DFT (r2SCAN) gives Gd-doped polar orthorhombic ZrO$_2$ (Pca2₁) with Gd on 6.25% of cation sites and charge-compensating vacancies on 1.56% of O sites ((111) film, -1% biaxial strain, Zr$_{30}$Gd$_2$O$_{63}$ SQS cell, homogeneous polarization switching with polar and spacer layers interchanged) (remark: the same calculation in r2SCAN+rVV10 missed its lab check; real films switch at far lower fields) an intrinsic coercive field from max. dE/dP along the path, forward switching of 4.9 MV/cm and an ideal coercive field from the steepest point of the switching energy profile, backward of 4.2 MV/cm. hybrid DFT (HSE06) predicts that H interstitial in amorphous In-Ga-Zn-O (In:Ga:Zn = 1:3:6) (remark: a learned potential made the glass; not checked against measurements; the RPA puts such levels lower in energy; some of its traps are shallow in r2SCAN, and may ionise in a larger cell) has a standard deviation over samples of the +1/-1 transition level, between each charge's most stable site of 0.25 eV. ωB97X-D3(BJ) gives gaseous CH3CH(CH3)OSiH2SiH3 an electric dipole magnitude of 1.29 D. DFT (r2SCAN) predicts that a Zn atom (bonded to 4 O; to 5 O without the defect; 3.51 Å from the defect) at an O vacancy holding two H (charge +2; as one H on metal and a hydroxyl; the missing O was bonded to 4 In; nearest metals In at 1.9 Å, In at 2.2 Å, In at 2.3 Å, In at 2.3 Å and Zn at 3.5 Å) in non-crystalline In-Zn oxide of metal composition In:Zn = 1:1 (remark: such values missed their lab check; a learned potential made the glass) has a ⁶⁷Zn quadrupole coupling constant (C_Q) of 18.9 MHz and a quadrupole asymmetry parameter η of 0.81. LAK on r²SCAN geometries gives an O atom (neighbours Ga at 1.84 Å (which has 4 O), Zn at 1.93 Å (3 O), Zn at 2.14 Å (4 O); 2.18 Å from the defect) at an O vacancy holding one H (charge 0; as H on metal; the missing O was bonded to 1 Ga and 2 Zn; nearest metals Ga at 1.8 Å, Zn at 1.9 Å, Zn at 2.1 Å, Zn at 3.0 Å and Ga at 3.4 Å) in non-crystalline Ga-Zn oxide of metal composition Ga:Zn = 1:2 (remark: a learned potential made the glass; this form is never the stable one in HSE06) a s-channel spin population in the atom's projector augmented-wave sphere of 0.004 electrons and an α minus β p-electron population in the atom's PAW sphere of 0.055 electrons. r²SCAN on r²SCAN+rVV10 geometries gives intact adsorbed HfCl4 on dried non-crystalline SiO$_2$ with strained, surface-exposed Si and free OH at an areal density of 1.4 nm⁻² (adsorption density 0.69 nm⁻²) (remark: one small patch, and a learned potential made the glass; the surface is metastable, as it has a lower form; at best metastable, as a reacted form is lower) an E$_{vac}$(with adsorbate) − E$_{vac}$(without adsorbate) of 0.20 eV. harmonic transition-state theory on RPBE//rev-vdW-DF2 predicts that the elementary step Al(CH$_3$)$_2$* + TaCl$_5$* → Al(CH$_3$)$_2$Cl* + TaCl$_4$* on Al-terminated Al$_3$Ta(110) (remark: the program warned about an electronic state) has a log10 k$_b$ (s⁻¹ per site, unit coverages) at 300 °C of -0.9. DFT (PBEsol) predicts that Sr-doped polar orthorhombic HfO$_2$ (Pca2₁) with Sr on 6.25% of cation sites and charge-compensating vacancies on 3.12% of O sites ((001) film, +2% biaxial strain, one Hf$_{30}$Sr$_2$O$_{62}$ SQS) (remark: not checked against measurements) has an a of 5.359 angstrom, a unit-cell parameter b of 5.123 angstrom and a unit-cell dimension along the c axis of 5.033 angstrom. RPBE gives diffusion of the Al self-interstitial along the (211) twin boundary in θ-CuAl2 (remark: not checked against measurements; the defect's lowest form includes an antisite, and might come apart; may depend on the cell's width) a migration barrier E$_m$, [01$\bar{1}$] direction of 0.97 eV, an in-plane diffusion barrier ⊥ [01$\bar{1}$] of 0.97 eV, a lowest activation energy for migration along the boundary minus that in the bulk of 0.25 eV and a migration barrier in the easiest direction minus the bulk's, plus the segregation energy of -0.34 eV. r²SCAN on r²SCAN+rVV10 geometries predicts that Al substituting for Zn at the 180° domain wall on (10$\bar{1}$0) in wurtzite ZnO (IDB* (zigzag) domain wall, total defect charge q = +1, one per 201 Å² of wall area, no bowing or kinks during wall motion) (remark: not checked against measurements; uncorrected for its images' field, which can attract the wall) has a migration barrier for the domain-wall step through the defect, easier direction of 2.685 eV, an activation energy of the single wall step that crosses the defect, taken in the harder direction of 2.842 eV, an overall energy barrier for the domain wall to pass the defect, easier direction of 3.011 eV and a highest overall energy barrier for domain-wall motion past the defect in the harder direction of 3.013 eV. DFT (r2SCAN) gives vanadium on the Ge site in zinc-blende Ge$_{0.5}$Si$_{0.5}$ (remark: this charge state isn't settled) a nearest-neighbour V–Si distance, charge state 0 of 2.41 angstrom and an off-center displacement of V (charge state 0) of 0.21 angstrom. DFT (r2SCAN) predicts that Si on the Al site complexed with the H interstitial in alpha-alumina (R$\bar{3}$c, no. 167) (energetically preferred configuration in each charge state) (remark: the pair may not be bound; not checked against measurements) has a lowest principal value of the defect elastic dipole, q = +2, Fermi energy at the valence-band maximum (expansion positive) of -6.0 eV, a second-largest principal value of the elastic dipole tensor P$_{ij}$ at q = +2 with the Fermi level at the valence band edge (positive sign for expansion) of -1.8 eV and a largest elastic dipole eigenvalue at charge +2, Fermi energy at the valence-band maximum (positive if the lattice expands) of 14.6 eV. HSE06-D3(BJ)//r²SCAN+rVV10 predicts that the reaction SiH3Cl(g) → SiH2Cl* + H* (dissociative adsorption) at facing atoms of two dimer rows (bare Si and bare Si) on clean Si(001)-2×1 (2.36 nm² cell) (remark: not checked against measurements) has a reactant E$_{ad}$ (negative for exothermic adsorption) of -0.60 eV. r²SCAN with HSE06 band edges gives Au on the Ga site in zinc-blende gallium arsenide (F$\bar{4}$3m, no. 216) (remark: spin-orbit coupling matters here, and is left out; a lower state may be missing; less sure for a partly filled d or f shell) an acceptor ionization energy (0/1−) of 0.46 eV and a transition level ε(0/1−) measured down from the CBM of 0.89 eV. Measurements on GaAs (F-43m) find a defect level above the valence band of 0.4 eV (for Au, acceptor, Hall effect) and a defect level above the valence band of 0.397 eV (for Au, acceptor, substitutional, DLTS). HSE06 ΔSCF predicts that a C atom (bonded to 1 C at 1.53 Å and 3 Si at 1.98 to 1.99 Å; 1.6 Å from the defect's centre; 3.2 Å into the 4H-SiC from the interface at the C face (000-1) of 4H-SiC) at a Si vacancy (charge +2; 3.9 Å into the 4H-SiC from the interface at the C face (000-1) of 4H-SiC) in a stack of SiO$_2$ on 4H-SiC(0001) and (000-1) (model 4) (remark: atoms' shifts narrowly missed their lab check; one small model of the interface; atoms move off their sites) has a C 1s binding energy shift with respect to the same atom without the defect of 1.85 eV. DD-PBE0 gives self-trapped holes (a peroxide at charge +2) in amorphous In-Zn oxide (In:Zn = 2:1) (on atoms within a few Å of an O site at the top of the valence band, originally bonded to Zn at 1.91 Å, Zn at 2.13 Å, In at 2.14 Å, In at 2.18 Å) (remark: a learned potential made the glass; not checked against measurements, and a related check on crystals missed; a single hole may be bound too weakly; one site in one model; includes a lasting rearrangement of the glass) an effective Hubbard correlation energy U of the defect of -0.87 eV. DFT (LDA) predicts that Y-doped polar orthorhombic Hf$_{0.5}$Zr$_{0.5}$O$_2$ (Pca2₁) with Y on 12.5% of cation sites and charge-compensating vacancies on 3.12% of O sites ((111) film, -2% biaxial strain, one Hf$_{14}$Zr$_{14}$Y$_4$O$_{62}$ SQS) (remark: not checked against measurements) has an a of 5.150 angstrom, a unit-cell parameter b of 5.011 angstrom and a unit-cell dimension along the c axis of 5.065 angstrom. DFT (PBEsol) gives orthorhombic hafnium molybdenum silicide (HfMoSi) (Pnma, no. 62) (r2SCAN-relaxed structure, b < a < c) a resistivity–mean free path product for transport along a, constant-λ approximation of 18.8 ×10⁻¹⁶ Ω m², a (ρ₀λ)_b, constant mean free path of 22.5 ×10⁻¹⁶ Ω m², a resistivity–mean free path product for transport along c, constant-λ approximation of 20.5 ×10⁻¹⁶ Ω m² and a product of bulk resistivity and electron mean free path ρ$_{0λ}$ (constant λ, conductivity averaged over directions) of 20.5 ×10⁻¹⁶ Ω m². DFT (LDA) predicts that rutile TiO2 with 1 Ba for Ti and 2 Ta for Ti in 16 formula units (lowest arrangement found, stress-free, space group P1, the ideal rutile cell's axes a ≤ b, single domain at 0 K and fixed strain) (remark: the same calculation in r2SCAN+rVV10 missed its lab check; the rutile cell is partly reconstructed; the rutile cell can't hold a distortion that may lower it; the cell is polar, so this may be a frozen ferroelectric's response; undoped rutile TiO2 comes out much too soft) has a directionally averaged static relative permittivity ε$_r$ of 144, a static dielectric constant along a of 93.4, a static κ along the b axis of 115 and a c-axis static κ of 223. r²SCAN+rVV10 gives the reaction InCp → C5H4In* + H* (by C-H scission, with the H going to the surface's N; InCp = (cyclopentadienyl)indium) on bare TiN(100) (1.16 nm² cell) (remark: this method missed its lab check on barriers; its electronic state is in doubt) an activation barrier from the adsorbed state of 1.15 eV and a transition-state level, with the zero of energy at the separated reactants of 0.37 eV. a collision-limit estimate on r²SCAN-D4//PBE0-D3(BJ) predicts that the gas-phase reaction GaMe2Ph → GaMe2 + Ph (remark: not checked against measurements) has a log10 of an upper bound on the high-pressure rate constant in s⁻¹ at 200 °C of -17.9, a log10 of an upper bound on the high-pressure rate constant in s⁻¹ at 300 °C of -11.4 and a log10 of an upper bound on the high-pressure rate constant in s⁻¹ at 400 °C of -6.8. BEEF-vdW on rev-vdW-DF2 geometries predicts that an ordered monolayer of the sulfonic acid C6H6O3S (R-SO3H → RSO3* + H*, R = phenyl, H* on a surface anion) on bare Cu2O(111) (remark: this kind of calculation missed its lab check; a non-stoichiometric surface may be more stable; at one density or more, not every molecule is bonded to the surface; at one density or more, protons moved, so the layer isn't quite the equation's product; at one density or more, includes a rearrangement of the surface) has an optimal packing density in terms of energy per molecule, comparing 3.23 and 4.84 of 3.23 molecules/nm². r²SCAN + spin-orbit coupling gives hexagonal Sr$_7$Au$_3$ intermetallic (P6$_3$mc, no. 186) (cell and coordinates from the r²SCAN meta-GGA) a resistivity–mean free path product for transport along a, constant-λ approximation of 45.8 ×10⁻¹⁶ Ω m², a resistivity–mean free path product for transport along c, constant-λ approximation of 41.3 ×10⁻¹⁶ Ω m² and a product of bulk resistivity and electron mean free path ρ$_{0λ}$ (constant λ, conductivity averaged over directions) of 44.2 ×10⁻¹⁶ Ω m². B2GP-PLYP-D3(BJ)//ωB97X-D3(BJ) predicts that the gas-phase dissociative electron attachment e⁻ + GeH2(vinyl) → GeH(vinyl)⁻ + H (remark: not checked against measurements) has a thermodynamic energy threshold E$_{thr}$ at 0 K of 1.33 eV.